{"compound": "CoRhSb2", "space_group": "Pmma", "method": "DFT (r2SCAN)", "volume [Å³ per atom]": 18.1}